Calculated properties

PBEsol+D3 run on trigonal CaAl2Si2(11-20) surface (P-3m1), 6.2 Å thick film finished: work function Φ = 4.2 eV
revPBE run on Li (Fm-3m), (001) surface, 19.4 Å film finished: work function Φ = 3.0 eV [observed: Li (phase not stated): work function 2.9 eV (polycrystal, not well substantiated, field emission)]
DFT-PBE run on Heusler FeCo2Si(110) surface, 3.9 Å thick film finished: work function Φ = 4.8 eV
rVV10 run on rhombohedral ordered Sn0.5Ge0.5(0001) surface (R-3m), 21.2 Å slab, dangling bonds saturated with H finished: work function Φ = 4.7 eV
DFT-PBEsol run on ZrGa3, film, in (100) orientation,, approximately 10 Å thick, with Cd on the outermost Ga sites finished: work function Φ = 4.2 eV
DFT-PBEsol run on tetragonal rutile VO2(100) surface, 11.3 Å thick film finished: work function Φ = 5.8 eV [observed: VO2 (P21/c): work function 4.81 eV]
vdW-DF-cx run on orthorhombic TiNiSi2(100) surface (Pmn2_1), 3.8 Å thick film finished: work function Φ = 4.4 eV
DFT (LDA) run on ThPd2Si2, film, in (100) orientation,, approximately 10 Å thick, with Fe on the outermost Pd sites finished: work function Φ = 4.5 eV